Simulation summary

[a mean-field microkinetic model on r2SCAN+rVV10//rev-vdW-DF2 (worse than guessing on published processes)] MoCp(CO)2(NO)/purge/O₃/purge sequence for thermal ALD of Mo on Mo(111), doses: 10 Pa for 2 s then 100 Pa for 10 s, with 5 s purges (remark: this model missed its lab check; the growth of metal is probably false, as such processes give oxides; the precursor already loosens a ligand as it lands; the model has no sink for the precursor's carbon, so any that stays limits growth; saturation is unsure, as dense layers rebuild the surface): lowest deposition temperature within the ALD window, scanned from 50 to 400 °C = 375 °C
[a mean-field microkinetic model on r2SCAN+rVV10//rev-vdW-DF2 (worse than guessing on published processes)] thermal ALD of Rh on Rh(211) from Rh(EtCp)(chd), then O3, doses: 10 Pa for 2 s then 100 Pa for 10 s, with 5 s purges, chd: 1,3-cyclohexadiene (remark: this model missed its lab check; every site acts as a step edge in the model; the precursor already loosens a ligand as it lands; the model has no sink for the precursor's carbon, so any that stays limits growth; crowding rests on a rough rule; saturation is unsure, as dense layers rebuild the surface; the slab's lower magnetic state isn't used): lowest deposition temperature within the ALD window, scanned from 50 to 400 °C = 200 °C
[a mean-field microkinetic model on r2SCAN+rVV10//rev-vdW-DF2 (worse than guessing on published processes)] Co thermal ALD on Co(0001) with CoH(PF₃)₄ as the precursor and N₂O as the co-reactant, doses: 10 Pa for 2 s then 100 Pa for 10 s, with 5 s purges (remark: this model missed its lab check): lowest deposition temperature within the ALD window, scanned from 50 to 400 °C = 250 °C, ALD window upper limit (scan range 50–400 °C) = 250 °C
[a mean-field microkinetic model on RPBE//rev-vdW-DF2 (worse than guessing on published processes)] thermal Ir ALD process (precursor: 1-ethylcyclopentadienyl-1,3-cyclohexadieneiridium(I), reactant: O₂, substrate: Ir(211)), doses: 10 Pa for 2 s then 100 Pa for 10 s, with 5 s purges, chd: 1,3-cyclohexadiene (remark: this model missed its lab check; every site acts as a step edge in the model; the precursor already loosens a ligand as it lands; the model has no sink for the precursor's carbon, so any that stays limits growth; crowding rests on a rough rule): lowest deposition temperature within the ALD window, scanned from 50 to 400 °C = 100 °C